DFT results

RuAl alloyed with 6% Ti occupying Al sites
functional: our DFT code (PBE)
slip-plane APB energy: 663 mJ/m²
energy per unit area of an APB on the cross-slip plane: 926 mJ/m²
relative lattice constant change Δa/a due to the solute: 0.327 %

orthorhombic CaMgSi (space group Pnma, no. 62)
functional: r²SCAN
calculated density: 2.24 g/cc
formation energy with respect to competing phases: -80 meV per atom
atomization energy per atom: 3.32 eV atom⁻¹

monoclinic Tb2ThNi2 (space group C2/m, no. 12)
functional: r²SCAN
mean atomic volume: 22.6 Å³/atom

C-doped GaP (10^17 cm⁻³) grown at 1000 °C with an anion share of 0
functional: our DFT code (r2SCAN)
log₁₀ of the hole density in cm⁻³: 16.98
thermal ionisation energy of the acceptor: 0.0392 eV
log10 of the solid solubility limit in atoms/cm³: 16.95
dopant chemical potential relative to saturation: 0.0146 eV

orthorhombic VAlB (space group Cmcm, no. 63), face: (0 1 0)
functional: r2SCAN, with faces that a learned potential relaxed and DFT didn't
energy of formation of a 5 nm nanocrystal based on surface slabs optimised with an ML potential instead of DFT: -0.374 eV atom⁻¹

hexagonal KIr3Ga2 (space group P6/mmm, no. 191)
functional: r²SCAN
max. atomic moment: 0.16 Bohr magnetons
magnetization: 0.05 T
magnitude of the spin polarisation P at the Fermi energy: 46 %
energy gain of the FM state over the most stable alternative spin configuration: 4.2 meV per magnetic atom

rhombohedral CaPb2I6 (space group R-3m, no. 166)
functional: r²SCAN
ion-clamped dielectric constant (r²SCAN): 4.94

hexagonal La2Tl (space group P6_3/mmc, no. 194), (10-10) slab
functional: GGA-PBE
surface energy per unit area: 0.74 J m-2

N2 adsorbate at the cadmium center in the (001) surface of MgO strained by −1%
functional: PBE-D3
distance from the adsorption site: 3.26 Å
ΔE_vac: -0.068 eV

tetragonal LaOCl (space group P4/nmm)
functional: QSGW with the vertex
Eg (QSGW with vertex corrections): 7.01 eV
vertex-corrected QSGW direct band gap: 7.01 eV

cubic Pa3As (space group Pm-3m, no. 221), (100) slab
functional: GGA-PBE
surface energy per unit area: 1.46 J m-2

cubic LaRhSi (space group P2_13, no. 198), (110) slab
functional: r2SCAN+rVV10
surface energy per unit area: 1.55 J m-2

trigonal HgCl2 (space group P-3m1, no. 164)
functional: HSE06+D3
theoretical Eg (direct): 3.52 eV
calculated density: 6.03 g/cc
formation energy with respect to competing phases: 46 meV per atom
experiment: HgCl2 (Pnma): band gap 4.4 eV, density 5.44 g/cm³ (293 to 298 K)

ZnTe, doped with 10^19.5 cm⁻³ Li, grown at 1000 °C with anion share 0.85
functional: VASP (PBEsol)
log₁₀ of the hole density in cm⁻³: 19.61
thermal ionisation energy of the acceptor: 0.0447 eV
log10 of the solid solubility limit in atoms/cm³: 21.11
dopant chemical potential relative to saturation: -0.476 eV

trigonal K3Nb3O6(BO3)2 (space group P31m, no. 157)
functional: HSE
theoretical energy band gap: 3.92 eV

trigonal CaMnCuP2 (space group P3m1, no. 156)
functional: r2SCAN+rVV10
mean atomic volume: 17.9 Å³/atom

orthorhombic Cd2SiO4 (space group Fddd, no. 70)
functional: the study of doping limits (r2SCAN, against HSE06's band edges)
p-type doping limit above the VBM: 0.82 eV
EC − EF at the n-type doping limit: -0.89 eV

rutile SnO2 (space group P42/mnm), (310) surface
functional: r²SCAN
surface energy per unit area: 1.64 J m-2

Si: the Si(001) surface with 3 Si added, structure b72a65
functional: our DFT code (PBEsol)
total energy change from the initial state: 0.88 eV

Gd2Fe2I (space group P-6m2), face: (0 0 1)
functional: PET-OMat, on slabs that it relaxed and DFT didn't
area-weighted surface energy ⟨γ⟩ from the Wulff construction (MLIP-relaxed slabs, no DFT relaxation): 0.29 J m-2
area fraction of the dominant facet family in the Wulff shape (slabs relaxed by MLIP only): 52 %
equilibrium morphology flatness (slabs optimized with a machine-learning force field alone): 1.8
equilibrium crystal shape (ECS) elongation from MLIP-only slab relaxations: 1
sphericity Ψ of the Wulff construction from MLIP-relaxed slabs without DFT relaxation: 0.84
fraction of the equilibrium crystal shape covered by {001} facets, from slabs relaxed only with a machine-learned potential: 48 %

BaRe2Si2 (space group I4/mmm)
functional: r²SCAN
mean atomic volume: 20.6 Å³/atom

orthorhombic NaCaAs (space group Pnma, no. 62)
functional: r2SCAN+rVV10
mean atomic volume: 24.1 Å³/atom

CuInSe2, doped with 10^20.7 cm⁻³ Zn, grown at 550 °C with anion share 1 and copper share 1 and 10^−2 bar of hydrogen, annealed at 400 °C
functional: VASP (PBEsol)
log₁₀ of the hole density in cm⁻³: 20.84
thermal ionisation energy of the acceptor: 0.0386 eV
log10(compensating charge concentration [cm^-3]): 19.86
dopant chemical potential relative to saturation: -0.139 eV

InGaO3 II
functional: HSE
heat of formation: -1.79 eV atom⁻¹